Calculated properties

- (101) face of α-cristobalite (SiO₂) bearing 4.9 silicon–hydrogen bonds per square nanometer, reaction Si-H* + HfCl4 → Si-Cl* + HfHCl3, slab cell with a surface area of 1.63 nm²: optB88-vdW//r²SCAN+rVV10 (remark: r2SCAN+rVV10 missed its lab check on barriers) Ea from the adsorbed state 1.16 eV, ΔETS (vs. separated reactants) 0.65 eV
- Si(111) whose top-layer Si atoms each carry one H, etch step (*Si)3SiH + HCl(g) → (*Si)2SiHCl + *SiH (HCl breaking the Si-Si back bond), A = 1.15 nm² per surface cell: ωB97M-V//r²SCAN+rVV10 (remark: r2SCAN+rVV10 missed its lab check on barriers) intrinsic activation energy (relative to the adsorbed reactant) 1.91 eV, apparent activation barrier relative to the separated reactants 1.79 eV, activation barrier in the reverse direction 1.88 eV, overall activation barrier (maximum energy increase from any state to a subsequent one) 1.91 eV